Simulation summary

With r²SCAN+rVV10, we obtain for single Sb atom on freestanding 1T-PtSe₂ monolayer with one Se vacancy in the top Se layer (adsorbed from above) an atoms-in-molecules (AIM) charge on Sb of 0.72 e, a μ_Sb (Hirshfeld) of 0.12 Bohr magnetons, a total magnetic moment of 1 Bohr magnetons and a shortest Sb-Pt distance of 2.61 Å.